Simulation summary

| formula | space group | functional | remark | enthalpy of mixing ΔH_mix from the C2/m end members TiTaSi₄ and HfTaSi₄ [meV atom⁻¹] |
|---|---|---|---|---|
| ordered Hf₀.₅Ti₀.₅TaSi₄ | Cm | optB88-vdW | doubtful: it includes the strain energy of another functional's geometry | 1.377 |